[RPBE] Si substituting for Ni at the metastable form of the coincidence interface of Si-terminated NiSi2(111) with N-terminated TiN(111), one antisite atom per 0.88 nm², matched at 7:12 surface cells, rotated by 10.9°, TiN strained by -2.8% and -2.8% (remark: not checked against measurements; an idealized interface, with no sites tried inside the TiN; the clean interface may be only metastable): segregation energy from a substitutional site in bulk NiSi2 (negative if bound) (most stable site) = -1.94 eV
[r2SCAN+rVV10//rev-vdW-DF2] Al adatom on Mo(111) (remark: the same calculation in rev-vdW-DF2 missed its lab check): formation energy (against Al(s)) = -1.51 eV
[RPBE at r2SCAN's lattice] Si, Hᵢ defect, C3v-symmetric defect, net charge -1 (remark: may depend on the cell's size and k-points): bond length H-Si (at the defect) = 1.727 Å
[r2SCAN+rVV10] antipolar orthorhombic (Pbca) HfO2 with Nb on 6.25% of the cation sites and N on 3.12% of the anion sites, stress-free, one quasi-random Hf30Nb2O62N2 cell (remark: not checked against measurements): energy relative to the polar Pca21 phase = -18.2 meV per formula unit
[HSE06 ΔSCF on r2SCAN+rVV10 geometries] NH₂/NH-terminated β-Si₃N₄(0001) with 6.0 NH₂ nm⁻² and 6.0 NH nm⁻², C atom (in C7H13N2Zr; bonded to H, 2 C and Zr; one of 5 alike) of the adsorbed product of the step N-Zr(C5H5)(NMe2)2* + NH3 → N-Zr(C5H5)(NH2)(NMe2)* + HNMe2 (earlier: ZrCp(NMe2)3 binds at N-H and loses NMe2 as HNMe2), surface coverage 0.67 nm⁻² (remark: its lab check passed, but had no case like this; the product may have lower forms): core-level C 1s binding energy (from the vacuum level of the adsorbate-free surface, calibrated to one measured line) = 289.01 eV
[r2SCAN+rVV10] a single Cu adatom at an A step (with a square microfacet) of Cu(111): energy at the step's foot relative to the terrace = -0.658 eV
[r²SCAN] vacancy-compensated Y-doped Pca2₁ ZrO₂, Y on 6.25% of cation sites and vacancies on 1.56% of O sites, (001)-oriented film at -1% epitaxial strain, biaxial, one Zr₃₀Y₂O₆₃ special quasirandom structure, uniform switching through the Pbcm phase, oxygen ions passing through the cation planes (remark: not checked against measurements): switching barrier = 142.3 meV per formula unit, energy of the reversed state relative to the start, with the dopants left in place = 2.4 meV per formula unit, spontaneous polarization (half the charge switched along c) = 67.0 μC/cm²
[HSE06] InAs, Tiᵢ defect (remark: this charge state isn't settled): distance from the Ti atom to its nearest neighbour, As (charge +3) = 2.56 Å, distance from the Ti atom to its nearest neighbour, As (charge +2) = 2.58 Å
[optB88-vdW//r2SCAN+rVV10] bare (110) face of tungsten, reaction MoCp2H2 → C10H11Mo* + H* (by C-H scission; MoCp2H2 = bis(cyclopentadienyl)dihydridomolybdenum) at a full inhibitor layer of acetic acid (bound by AcOH → C2H3O2* + ½ H2; 7.4 per nm²), less one molecule per cell,, simulation cell cross-section 1.48 nm² (remark: not checked against measurements; a higher saddle may lie on the way): transition-state energy (relative to the separated reactants) = 2.94 eV, activation barrier (from the adsorbed state) = 3.50 eV
[PBEsol on HSE06 geometries] wurtzite AlN (P63mc), interstitial C, charge +1, spin 1/2, about Cs symmetry: net spin on all the Al atoms = 0.18 electrons, net spin on all the C atoms = 0.28 electrons, net spin on all the N atoms = 0.54 electrons
[r2SCAN+rVV10//rev-vdW-DF2] Mo(NH₂)I* decomposition to Mo(NH₂)* + I* over Mo/N-terminated β-Mo₂N(001) (remark: this method puts whole depositions too far uphill; the program warned about an electronic state): reaction energy (each species adsorbed separately) = 0.12 eV
[r2SCAN+rVV10] F-terminated Ge(100)-(2×1) (one F per dimer atom), etch step (*Ge)GeF3 + HF(g) → *GeH + GeF4(g) (HF breaking the last Ge-Ge back bond; once the site has reacted with 2 F2), supercell cross-section 1.28 nm² (remark: may include the relief of strain in an etched pit): change in the cell's outward dipole (after the step, with any gaseous product gone, from the surface before the step) = 0.15 e Å
[HSE06] alpha-quartz SiO2 (P3221), Fe on Si's site, charge 0, spin 2, about C2 symmetry, nucleus: O with 2 Si at 1.61 to 1.62 Å, 3.51 Å from the atom with the most spin, mean of 2 alike: principal ¹⁷O hyperfine value (smallest in size) = -0.15 MHz, principal ¹⁷O hyperfine value (middle in size) = -0.18 MHz, principal ¹⁷O hyperfine value (largest in size) = -1.00 MHz, core-polarization part of the isotropic ¹⁷O hyperfine coupling = 0.04 MHz
[rev-vdW-DF2] adsorbed GeCl₄ on bare Rh(111), coverage 1.01 per nm², reacted: split into Ge (on Rh) and 4 × Cl (on Rh), 4 Ge-Cl bonds opened (remark: the same calculation in r2SCAN+rVV10 missed its lab check): reactive adsorption energy from the gas (negative if exothermic) = -4.90 eV
[r2SCAN+rVV10//rev-vdW-DF2] surface step AlH(CH₃)₂* + CuI* → AlH(CH₃)₂I* + Cu* on the aluminum-terminated (001) face of θ-CuAl₂ (remark: this method puts whole depositions too far uphill; the surface itself rearranges): reaction energy (each species adsorbed separately) = 0.22 eV
[r2SCAN+rVV10] Al₀.₈₃Sc₀.₁₇N (wurtzite), Y content 12.5% of cation sites, no applied stress, one SQS realization with cell contents Al₃₄Sc₈Y₆N₄₈: longitudinal sound speed along c at open circuit = 8.68 km/s
[LAK on r2SCAN geometries] InGaZnO₄ in a low-density amorphous state at 5.53 g/cm³, Zn atom (bonded to 4 O; 3.73 Å from the defect) at an O vacancy (charge +2; the missing O was bonded to 2 In and 1 Ga; nearest metals In at 2.2 Å, Ga at 2.3 Å, In at 2.4 Å, In at 3.3 Å and Ga at 3.6 Å) (remark: such values missed their lab check; a learned potential made the glass): quadrupole coupling C_Q of ⁶⁷Zn = 22.3 MHz
[r2SCAN-D4//ωB97X-D3(BJ)] removal of OCH₃ from gaseous CHF₂OCH₃ to leave CHF₂, parent molecule: difluoromethyl methyl ether (remark: not checked against measurements): bond dissociation energy at 0 K = 3.95 eV
[transition-state theory on HSE06-D3(BJ)//r2SCAN+rVV10] hydroxylated m-ZrO₂(1̄11), bridging OH coverage 4.5 nm⁻², reaction O-H* + HfCp(OMe)3 → O-Hf(OMe)3* + CpH (HfCp(OMe)3 = (cyclopentadienyl)trimethoxohafnium), 1.33 nm² supercell, gas pressure 10 Pa (remark: r2SCAN+rVV10 missed its lab check on sticking probabilities; includes a rearrangement of the surface): log10 of the net rate per site in s⁻¹, ignoring competing reactions (150 °C) = 4.1, log10 of the net rate per site in s⁻¹, ignoring competing reactions (250 °C) = 4.1, log10 of the net rate per site in s⁻¹, ignoring competing reactions (350 °C) = 4.1, log10 of the net rate per site in s⁻¹, ignoring competing reactions (450 °C) = 4.0
[PBEsol] Ru at the Mo/SiO₂ coincidence phase boundary, (110) plane of Mo against the O-terminated (0001) plane of α-quartz SiO₂, one solute atom per 1.19 nm², with SiO₂ strained -0.9% and -4.3% to fit a 17:6 surface-cell match at 4.7° rotation (remark: the same calculation in r2SCAN missed its lab check; an idealized interface, with no sites tried inside the SiO2; the partner has distorted; the conductor would break within itself first; the fracture surfaces are metastable; the bare oxygen-rich face may have a lower form): Rice-Wang change in the work of separation per solute atom (negative if embrittling) (solute on the Mo fracture surface) = -1.22 eV
[transition-state theory on r2SCAN+rVV10] pristine (100) surface of TiN, (1-ethyl-1,4-cyclohexadiene)(ethylbenzene)ruthenium adsorbed on a full inhibitor layer of ethanol (bound by EtOH → C2H5O* + ½ H2; 6.7 per nm²), less one molecule per cell,, 1.78 nm² supercell, gas pressure 10 Pa (remark: not checked against measurements; its electronic state is in doubt; with estimated vibrations): log10 of the equilibrium fractional coverage by the intact molecule, ignoring reactions (250 °C) = -8.6
[r2SCAN+rVV10//rev-vdW-DF2] reaction Ni(CH3N(CH3)CH2C(CH3)O)(dmap)* → Ni(dmap)* + CH3N(CH3)CH2C(CH3)O* on Ni(111), dmap: 1-dimethylamino-2-propoxide (remark: the same calculation in rev-vdW-DF2 missed its lab check; no saddle was found on the path): energy of the proposed path's top above the adsorbed reactant = 0.33 eV
[transition-state theory on r2SCAN+rVV10] Si0.5Ge0.5(100)-(2×1), with one Cl on each dimer atom, etch step (*Si)GeCl3 → *SiCl + GeCl2(g) (GeCl2 leaving; once the site has reacted with 2 Cl2), at a site where one Ge atom starts bonded to Cl at 2.17, Cl at 2.17, Cl at 2.17, Si at 2.52 Å, 1.22 nm² cell (remark: this method missed its lab check on barriers; includes the strain of a crowded layer; one random arrangement of the alloy): log10 of the rate constant of crossing the barrier in s⁻¹ (from an intermediate, 25 °C) = 8.8, log10 of the rate constant of crossing the barrier in s⁻¹ (from an intermediate, 250 °C) = 10.6, log10 of the rate constant of crossing the barrier in s⁻¹ (from an intermediate, 600 °C) = 11.5
[ωB97M-V//r2SCAN+rVV10] bulk solid phase of ScF₃ (Pm-3m), etch reaction ScF3(s) + NH3(g) → ScF3(NH3)(g) (remark: only r2SCAN+rVV10 has a lab check's verdict): overall reaction energy per atom removed = 2.30 eV
[CCSD(T)//ωB97X-D3(BJ)] dissociative electron ionisation of an isolated RuClBr₃ molecule giving neutral RuBr₃, Cl⁺ and 2 outgoing electrons (remark: not checked against measurements; some of this molecule's thresholds have a large triples correction): thermochemical threshold energy at 0 K = 15.40 eV
[PBE0-D3(BJ)/SMD//B3LYP-D4] cleavage of the Ge–H bond in the germanium cluster model GeH(GeH₃)₂–H by HF in aqueous solution, 1 further explicit water, etchant at 1 mol/L, direct path with no adduct (remark: this method missed its lab check; the change with temperature is unreliable; ωB97M-V's barriers for Ge and SiGe are far above those from measured etch rates): log10 of the Eyring rate per bond in s⁻¹ (80 °C, 1 mol/L of etchant) = -13.1
[PBEsol] t-phase ZrO₂ (space group P42/nmc) with 6.25 cation% Sc and 6.25 cation% Ta, no applied stress, one SQS realization with cell contents Zr₂₈Sc₂Ta₂O₆₄ (remark: the same calculation in r2SCAN+rVV10 missed its lab check): mean static permittivity (at fixed strain) = 56.7, lowest principal static permittivity (at fixed strain) = 20.0, middle principal static permittivity (at fixed strain) = 70.7, highest principal static permittivity (at fixed strain) = 79.4
[harmonic transition-state theory on r2SCAN+rVV10//rev-vdW-DF2] AlH(CH₃)Cl(ads) → AlH(CH₃)(ads) + Cl(ads) on NiAl(110) with mixed Al/Ni termination (remark: the same calculation in rev-vdW-DF2 missed its lab check on barriers): log10 of the forward rate constant in s⁻¹ (200 °C) = 7.6, log10 of the forward rate constant in s⁻¹ (300 °C) = 8.5, log10 of the forward rate constant in s⁻¹ (400 °C) = 9.2, log10 of the backward rate constant in s⁻¹ (300 °C, per site at unit coverages) = 11.1, log10 of the reaction probability per collision from the gas (300 °C) = 0.0
[B3LYP-D4/C-PCM with 12 explicit outer waters] aqueous [MoO3(C3H2O4)(H2O)]²⁻, octahedral, singlet, ligand bound by 2 carboxyl O; ligand, in any protonation state: malonate: mean bond length from Mo to the ligand's carboxyl O = 2.197 Å, mean bond length from Mo to oxo = 1.747 Å, mean bond length from Mo to water = 2.279 Å, number of hydrogen bonds donated to the outer waters = 2, number of hydrogen bonds accepted from the outer waters = 9
[HSE06 on r2SCAN+rVV10 geometries] AlTe monolayer of the GaSe structure type on a polar single-layer α-In₂Se₃ substrate, 1×1 on 1×1 cells, the polar layer strained to fit, the polar layer's dipole away from GaSe-type AlTe, which lies on its sixfold side (remark: not checked against measurements): valence band offset (GaSe-type AlTe's edge minus the polar layer's) = 1.176 eV, valence band edge of GaSe-type AlTe relative to the vacuum below the polar layer = -4.553 eV, conduction band offset (GaSe-type AlTe's edge minus the polar layer's) = 1.817 eV, conduction band edge of GaSe-type AlTe relative to the vacuum below the polar layer = -2.227 eV
[PBEsol at r2SCAN's lattice] HfSiO4 (I41/amd), Y on Hf's site next to interstitial H, charge 0, C1 symmetry, local vibrational mode: the highest of 4, mainly a stretch of O-H (remark: rough, as the stretch pulls hard on its neighbours): harmonic wavenumber = 2938 cm-1
[RPBE//rev-vdW-DF2] reaction RuCp2* → Ru(cyclo[CCHCHCHCH])(Cp)* + H* on Ru(0001) precovered with 10.1 H per nm², cell cross-section 1.59 nm^2 (remark: the search may have missed a lower arrangement of the layer): energy of the transition state less that on the clean surface, both relative to the gas = 0.16 eV